Computed values

HSE06 gives the O interstitial near the SiO2/4H-SiC(11-20) interface (on the a-SiO2 side, 1.0 Å from interface 2, bonds to Si: 2 at charge +2, 2 at charge -2) (remark: one site in one model) a total spin magnetisation in charge state 0 of 0.00 Bohr magnetons, a length of the shortest bond formed by the O atom, with C, charge state 0 of 1.428 Å and an IAO charge of the O atom, charge state 0 of -0.65 e.

r2SCAN+rVV10 gives one Br atom on free-standing graphene with a four-atom hole (one C and its three neighbours) whose 6 rim atoms each carry one H (at the TS for diffusion through the layer) a total m_spin of 1 Bohr magnetons.

HSE06 gives tungsten substituting for hafnium near the interface of amorphous HfO2 on amorphous SiO2 (interface 2, depth 0.3 Å into a-HfO2, 7 oxygen neighbors) (remark: one site in one model) a total spin magnetisation in charge state -2 of 2 Bohr magnetons, a length of the shortest bond formed by the W atom, with O, charge state -2 of 2.047 Å, an IAO charge of the W atom, charge state -2 of 1.39 e and a peak single-atom spin from Hirshfeld population analysis, on W, in the -2 charge state of 1.58 Bohr magnetons.

HSE06 gives H_i near the interfaces of HfO2 with a SiO2 interlayer on Si(001) (in amorphous SiO2, 1.3 Å from interface 1 (SiO2 on the top Si(001) surface), bonded to 1 Si for q = +1 and 1 Si for q = -1) (remark: one site in one model; its rebonding leaves an atom further out short of a bond) a total spin magnetisation in charge state 0 of 1 Bohr magnetons, a length of the shortest bond formed by the H atom, with Si, charge state 0 of 1.477 Å, an IAO charge of the H atom, charge state 0 of -0.16 e and a peak single-atom spin from Hirshfeld population analysis, on Si, in the 0 charge state of 0.48 Bohr magnetons.